{"formula": "Pb2SnS3", "sg": "Amm2, no. 38", "case": "-0.5% uniaxial strain along [001]", "xc": "r2SCAN+rVV10", "distance from tin to the furthest atom in its first coordination sphere [Å]": 2.530, "average lateral strain [%]": 0.049}
{"formula": "CaC4O4 (calcium squarate)", "sg": "I41/amd, no. 141", "case": "+1.6% uniaxial strain along [100]", "xc": "PBEsol", "electron band mass [m0]": 2.23}